Simulation summary

- BaBiCoO4 (space group P-1): r2SCAN+U shifted to the HSE06 gap threshold energy for direct absorption of 1 per micrometer 3.65 eV, calculated absorption onset relative to the band gap 0.03 eV, threshold energy for direct absorption of 10 per micrometer 4.09 eV, linear absorption coefficient (direct transitions, 589 nm) 0.00 per μm, limiting efficiency of a 0.5-micrometre-thick solar cell based on the direct absorption spectrum 0.6 %
- C2H3CdCl2N3S (space group P21/c): r2SCAN+rVV10 shifted to the HSE06 gap threshold energy for direct absorption of 1 per micrometer 4.92 eV, calculated absorption onset relative to the band gap 0.00 eV, threshold energy for direct absorption of 10 per micrometer 4.97 eV, linear absorption coefficient (direct transitions, 589 nm) 0.00 per μm, limiting efficiency of a 0.5-micrometre-thick solar cell based on the direct absorption spectrum 0.0 %
- C4H6N4 (space group C2/c): r2SCAN+rVV10 shifted to the HSE06 gap threshold energy for direct absorption of 1 per micrometer 3.34 eV, calculated absorption onset relative to the band gap 0.21 eV, threshold energy for direct absorption of 10 per micrometer 3.66 eV, linear absorption coefficient (direct transitions, 589 nm) 0.00 per μm, limiting efficiency of a 0.5-micrometre-thick solar cell based on the direct absorption spectrum 2.0 %
- K6Ti2OS6 (space group P21/c): r2SCAN+rVV10 shifted to the HSE06 gap threshold energy for direct absorption of 1 per micrometer 3.71 eV, calculated absorption onset relative to the band gap 0.06 eV, threshold energy for direct absorption of 10 per micrometer 3.89 eV, linear absorption coefficient (direct transitions, 589 nm) 0.00 per μm, limiting efficiency of a 0.5-micrometre-thick solar cell based on the direct absorption spectrum 0.6 %
- K3NaV2O7 (space group C2/m): r2SCAN shifted to the HSE06 gap threshold energy for direct absorption of 1 per micrometer 5.15 eV, calculated absorption onset relative to the band gap 0.10 eV, threshold energy for direct absorption of 10 per micrometer 5.26 eV, linear absorption coefficient (direct transitions, 589 nm) 0.00 per μm, limiting efficiency of a 0.5-micrometre-thick solar cell based on the direct absorption spectrum 0.0 %
- SrSc2F8 (space group C2/m): r2SCAN shifted to the HSE06 gap threshold energy for direct absorption of 1 per micrometer 8.32 eV, calculated absorption onset relative to the band gap 0.21 eV, threshold energy for direct absorption of 10 per micrometer 8.90 eV, linear absorption coefficient (direct transitions, 589 nm) 0.00 per μm, limiting efficiency of a 0.5-micrometre-thick solar cell based on the direct absorption spectrum 0.0 %
- C8H4N16O2 (space group P2_1/c): r2SCAN+rVV10 shifted to the HSE06 gap threshold energy for direct absorption of 1 per micrometer 2.84 eV, calculated absorption onset relative to the band gap 0.04 eV, threshold energy for direct absorption of 10 per micrometer 3.26 eV, linear absorption coefficient (direct transitions, 589 nm) 0.00 per μm, limiting efficiency of a 0.5-micrometre-thick solar cell based on the direct absorption spectrum 6.3 %
- BaSr3Sn4O12 (space group Pm): r2SCAN shifted to the HSE06 gap threshold energy for direct absorption of 1 per micrometer 3.79 eV, calculated absorption onset relative to the band gap 0.50 eV, threshold energy for direct absorption of 10 per micrometer 4.44 eV, linear absorption coefficient (direct transitions, 589 nm) 0.00 per μm, limiting efficiency of a 0.5-micrometre-thick solar cell based on the direct absorption spectrum 0.4 %